DFT results

| compound | symmetry | system | method | remark | result |
|---|---|---|---|---|---|
| CuScSnSeS2 (010) | Cmcm | Sn termination above 2 S | r2SCAN meta-GGA | - | energy of occupied surface states above the valence band maximum 0.12 eV; directionally averaged tensile surface stress 0.4 N/m |
| monoclinic La2SiO5 (100) | - | O termination above La | r2SCAN meta-GGA | - | energy of occupied surface states above the valence band maximum 0.41 eV; depth of empty surface states below the conduction band minimum 0.63 eV; directionally averaged tensile surface stress 1.7 N/m |
| Zn2Sn2As3P | C2 | self-trapped electron | r²SCAN+rVV10 | no self-trapped carrier was found | polaron self-trapping energy 0.00 eV |
| Bi3IrO7 (011) | Cmcm | O termination above 2 O | r2SCAN meta-GGA | - | γ_surf 0.7 J/m2 |
| Zn5Se4S | R3m | point defect Al_Zn, under growth conditions most conducive to the defect, on the 3a site at (0, 0, 0.2) | r²SCAN with HSE06 band edges | - | defect formation energy at mid-gap -0.09 eV |
| PtAs2 | Pa-3 | point defect Si_As | HSE06 hybrid DFT | - | (0/-) charge transition level above the VBM 0.00 eV; (0/-) charge transition level below the CBM 0.61 eV |
| ThNBr | P4/nmm | point defect H_i | DD-RSH-CAM | - | (+/-) charge transition level above the VBM 2.83 eV; (+/-) charge transition level below the CBM 1.32 eV |
| SnTa2O6 | C2/c | Sn vacancy | HSE06 hybrid DFT | further charges may be stable | (-/2-) charge transition level above the VBM 0.38 eV; (-/2-) charge transition level below the CBM 2.65 eV |
| Sc2MgZn3 | P-3m1 | (10-12) surface, ending in Sc2MgZn3 over Sc2MgZn3 | r2SCAN meta-GGA | - | directionally averaged tensile surface stress 1.0 N/m |
| Na4Si23 | Pm-3n | (100) surface, ending in Na (out of Na3Si6) over 2 Si | r2SCAN meta-GGA | - | E_vac − E_F 3.3 eV |
| La5Si3 | I4/mcm | (001) surface, ending in half a plane of Si over 2 La | r2SCAN meta-GGA | - | directionally averaged tensile surface stress 0.5 N/m |
| LaNiBN (100) | P4/nmm | LaNiBN termination above LaNiBN | r2SCAN meta-GGA | - | directionally averaged tensile surface stress 1.4 N/m |